DFT results

Task: estimate the r²SCAN result for a trigonal In3Ni2(11-20) slab [P-3m1, No. 164] (t_film = 4.4 Å) (remark: doubtful).
Answer: density of states within about 0.2 eV of the Fermi energy 0.575 states/eV per atom

Task: estimate the GGA-PBEsol result for orthorhombic Ni5Co6Ir [Cmmm, No. 65].
Answer: density of states within about 0.4 eV of the Fermi energy 1.234 states/eV per atom, spin polarization P close to the Fermi level -48.89 % and highest spin magnetic moment among all atomic sites 1.690 Bohr magnetons